bare (001) face of TiSi2 in the C54 structure versus a-SiO2 with an areal OH density of 4.1 nm⁻², initial uptake of HfI4 with no inhibitor, precursor at 10 Pa by transition-state theory on optB88-vdW//r2SCAN+rVV10 (no better than guessing on published processes) (remark: r2SCAN+rVV10 missed its lab check on sticking probabilities; first steps on ideal surfaces, not a film's selectivity; one patch of a glass that a learned potential made; the reference surface relaxed to a lower form; the slab has a lower form; this approach missed its lab check on selectivity; uptake on TiSi2(001) may be too high) => log10 of the uptake rate on TiSi2(001) over that on SiO2 (150 °C) 0.0, log10 of the uptake rate on TiSi2(001) over that on SiO2 (250 °C) 0.0, log10 of the uptake rate on TiSi2(001) over that on SiO2 (350 °C) 0.0